Computed values

Compound & System & Functional & Remark & Segregation energy from an interstitial site in bulk NiAl (negative if bound) (mean per solute atom) [eV] \\
\hline
Cl at the asymmetric 52.2° grain boundary (3 -4 0)/(2 -11 10) (Σ75) in CsCl-type NiAl & lowest arrangement found, 3.25 solute atoms per nm² & DFT (r2SCAN) & not checked against measurements; the solute changed the boundary's structure; counted from an added atom in the bulk, though it's lower there on a host's site; a lower structure may exist & -5.86 \\